Simulation summary

Q: What does DFT-PBE give for MoNbN2 (space group P-6m2)?
A: The density of electronic states g(E) within roughly 0.2 eV on either side of the Fermi level is 0.480 states/eV per atom and the average Fermi velocity is 3.754 10⁵ m/s.

Task: estimate the DFT (r2SCAN) result for PbSi2C2Sn (space group Imm2) (remark: doubtful: it includes the strain energy of another functional's geometry).
Answer: enthalpy of formation 0.20 eV/atom